First-principles data

Calculations on KTa3O6(TeO3)2 (Pbcm) with r2SCAN meta-GGA yield a calculated energy band gap of 3.43 eV.

With r2SCAN+rVV10, we obtain for Y2SnI2 (R-3m) a mean net atomic charge of Y from Bader analysis of 1.74 e, a mean net atomic charge of Sn from Bader analysis of -2.02 e and a mean net atomic charge of I from Bader analysis of -0.73 e.

Calculations on intermetallic CrMn5Fe2 (I4/mmm, #139) with r2SCAN meta-GGA yield a Fermi-level density of states of 0.36 per eV per atom.

Calculations on intermetallic MnZnGa (Cmcm, #63) with r2SCAN meta-GGA yield a magnetization M of 0.00 μB per atom.

Calculations on La6SnP2Se3 (C2/m, #12) with r2SCAN+rVV10 yield an electric field gradient (EFG) Vzz at tin nuclei of -1.32 ×10²¹ V/m², a Sn-site field-gradient asymmetry parameter of 0.42, an electric field gradient (EFG) Vzz at phosphorus nuclei of 0.57 ×10²¹ V/m² and a P-site field-gradient asymmetry parameter of 0.57.

With r2SCAN meta-GGA, we obtain for intermetallic MoRh4Pt3 (I4/mmm, #139) an average Bader volume of Mo of 12.0 Å³, an average Bader volume of Rh of 13.9 Å³ and an average Bader volume of Pt of 16.1 Å³.

Calculations on KRuF6 (potassium ruthenium fluoride) (R-3m, #166) with r2SCAN meta-GGA yield a modulus of rigidity (G) of 9.9 GPa, a modulus of elasticity of 25.9 GPa, a Poisson's ratio σ of 0.30, a volumetric mass density of 3.54 g/cm3, a B of 21.8 GPa and an A^U of 0.53.

With r2SCAN meta-GGA, we obtain for intermetallic Y4TiIr5 (P4/mmm, #123) an electric field gradient (EFG) Vzz at titanium nuclei of 0.65 ×10²¹ V/m², a Ti-site field-gradient asymmetry parameter of 0.00, a magnitude of the Ti quadrupole coupling constant of 3.86 MHz and a highest zero-field quadrupole resonance frequency of the Ti nuclei of 0.827 MHz.